Calculated properties

When heavily doped AlAs (F-43m) with 3.12% substitution of Al by Ge ([Ge] = 6.8×10²⁰ cm⁻³) (periodic array of neutral dopants, at the undoped r2SCAN lattice, site symmetry -43m) is calculated with DFT-r2SCAN (remark: not checked against measurements), the mean nearest-neighbor distance of Ge is 2.532 Å, the displacement of Ge from the lattice site is 0.00 Å, the magnetic moment per dopant is 0.80 μB and the mean nearest-neighbor distance of the replaced atom in the undoped host is 2.459 Å.